Simulation summary

compound	space group	theory	surface energy γ [J m-2]
CHfZr(100) surface	F-43m	DFT-r2SCAN	1.93